Compound & Space group & System & Method & Volume [Å³/atom] \\
\hline
As$_{4}$Se$_{5}$ & P2$_{1}$/m & under 3 GPa pressure & LDA & 23 \\
MgSeO$_{4}$ & I$\bar{4}$ & - & HSEsol & 19 \\
BeZnGe$_{2}$As$_{4}$ & I$\bar{4}$2m & - & r²SCAN0+SOC & 21 \\
BaCaSn & P4/nmm & - & HSE12 & 39 \\
scheelite SrWO$_{4}$ & - & - & SCAN+rVV10 & 14 \\
V$_{3}$Cu$_{2}$ & I4/mmm & - & SevenNet-0 (machine-learned potential) & 13 \\
TiMo2Sb & P42/mmc & - & r²SCAN+D3(BJ) & 16 \\
CaNi$_{4}$O$_{8}$ & R$\bar{3}$m & ε$_{biax}$ = +1% in the (0001) plane & SevenNet-l3i5 (machine-learned potential) & 12 \\